DFT results

HfZr₄ in P6̄m2, No. 187, Y-on-Hf substitution, 25% Y-doped; r²SCAN+D3(BJ)-ATM; density of states within about 0.4 eV of the Fermi level: 0.962 states/eV per atom
(112̄0)-oriented rosiaite-type calcium metaantimonate surface, film 10.5 angstroms in thickness; HSE06@PBE; calculated band gap: 3.57 eV; vs expt.: bulk CaSb2O6 (layered structure, P-31m): band gap = 3.6 eV
AlIn3B2P2As4 in C2; MACE-MPA-0+D3(BJ) (machine-learned potential); volume: 21.5 Å³/atom
NbMoSe3Te in P3m1, S substituting for Se (site 1 of 3), 1 in 12; r²SCAN+D3(BJ) (remark: doubtful: the cells may differ in a second way, such as a distortion that only some of them made, so their differences needn't come from the stated change); substitution energy: -0.36 eV
Al₂Ga₂N₆ScY in Pmm2, No. 25; DFT (PBE); density: 5.366 g/cm³; mean distance to the nearest neighbour: 2.086 Å; lattice constant a: 3.065 Å; lattice constant b: 4.510 Å; lattice constant c: 9.208 Å; mean distance from Sc to its 6 nearest neighbours: 2.232 Å
AuPt in R3̄m, No. 166; DFT (PBEsol); density of states within about 0.4 eV of the Fermi level: 0.674 states/eV per atom
(0 1 0)-oriented AlAs₃Ga₃Sb surface in Cm, No. 8, film 4.1 angstroms in thickness; vdW-DF; electron affinity: 3.47 eV
CrSn2, (0001) film, about 7 Å thick, with Mo for the outermost Cr; DFT (PBE); work function: 4.25 eV
TaSnSe4 in C2/m, sheet, 2 layers; r²SCAN+rVV10; calculated band gap: 0.00 eV
(1 1 0)-oriented Cl₃HRb₄ surface in P4/mmm, No. 123, film 9.7 angstroms in thickness; PBE+D3(BJ); ionization energy: 3.88 eV
Al₃AsP₂ in P3m1, No. 156, neutral native P interstitial, in-plane biaxial strain of -1.2%, (0001) orientation (pseudocubic {111}), 24-atom simulation cell; HSE03; net spin moment of the cell: 1 μB; largest spin moment on one atom: 0.278 μB
Ge₃N₈SiSn₂ in Pm, No. 6; DFT (PBEsol); mean distance from Si to its 4 nearest neighbours: 1.797 Å; mean distance from Sn to its 4 nearest neighbours: 2.007 Å
Ag₆As₅Ca₆P in P6̄, No. 174; DFT (PBEsol); volume: 20.4 Å³/atom
WMo3Se8 in P-6m2, neutral W-on-Mo antisite (site 1 of 2), 36-atom cell, from the pure elements; MACE-MPA-0 (machine-learned potential) (remark: doubtful: it includes the strain energy of another functional's geometry); formation energy: 0.38 eV
beta-disodium disulfide in P6₃/mmc, No. 194, neutral Na vacancy (site 1 of 2), 32-atom supercell at +1% (0001) epitaxial strain; DFT (PBEsol); calculated widest gap near the Fermi level: 1.364 eV; calculated gap between filled and empty levels: 0.000 eV
HfO₆Sr₂Zr in C2/m, No. 12; DFT (PBE); mean distance from Zr to its 6 nearest neighbours: 2.109 Å; mean distance from Hf to its 6 nearest neighbours: 2.090 Å